First-principles data

compound; space group; system; theory; cell volume per atom [Å³/atom]
hexagonal SnCuNb; P6_3/mmc, #194; -; HSE06; 16.9
chalcopyrite lithium indium selenide; -; -; r2SCAN+D3(BJ)-ATM; 25.9
monoclinic NbRb2CsSe3Te; Cm, #8; +1% uniaxial strain along [010]; HISS; 40.3
rhombohedral Zn4CaS4Se; R3m, #160; -; PET-OMAD-S+D3(BJ) (machine-learned potential); 21.0
Al3GaS4Se2; Cm; -; PBEsol; 24.1
InGaS2; R3m; -; LDA; 22.7
tetragonal GaMoO4; I4_1md, #109; -; HSE12; 10.5
cubic HgRbCsTe; F-43m, #216; -; WC; 40.3